DFT results

When a defect pair of a nitrogen vacancy defect and aluminum at the silicon position in β-silicon nitride (P63/m, #176) (charge +1, spin 1/2, on the N site with 3 Si at a mean 1.73 Å, about Cs symmetry, nucleus: N with 3 Si at 1.69 to 1.76 Å, 1.69 Å from the atom with the most spin) is calculated with r2SCAN on HSE06 geometries (remark: this charge is never the stable one), the ¹⁴N nuclear quadrupole coupling constant is -1.95 MHz and the ∫(ρ↑ − ρ↓) dV over the atom's Voronoi cell is 0.063 electrons. We ran r2SCAN on HSE06 geometries on a defect pair of a gallium vacancy defect and magnesium at the gallium position in alpha-gallium nitride (charge -1, spin 3/2, about C1 symmetry, nucleus: N with 3 Ga at 1.93 to 1.94 Å, 3.6 Å from the atom with the most spin) and found that its ¹⁴N nuclear quadrupole coupling constant is 3.58 MHz and its ∫(ρ↑ − ρ↓) dV over the atom's Voronoi cell is 0.774 electrons. We ran r2SCAN on HSE06 geometries on arsenic at the aluminum position in wurtzite aluminum nitride (P63mc, #186) (charge -3, spin 1/2, about C1 symmetry, nucleus: N with 3 Al at 1.79 to 1.81 Å, 2.57 Å from the atom with the most spin) (remark: this charge is never the stable one) and found that its ¹⁴N nuclear quadrupole coupling constant is -0.26 MHz and its ∫(ρ↑ − ρ↓) dV over the atom's Voronoi cell is 0.179 electrons. We ran r2SCAN on HSE06 geometries on a silicon vacancy defect in sinoite (disilicon dinitride oxide) (charge -3, spin 1/2, about C1 symmetry, nucleus: N with 2 Si at 1.65 to 1.67 Å, with the most spin) and found that its ¹⁴N nuclear quadrupole coupling constant is 4.22 MHz and its ∫(ρ↑ − ρ↓) dV over the atom's Voronoi cell is 0.657 electrons.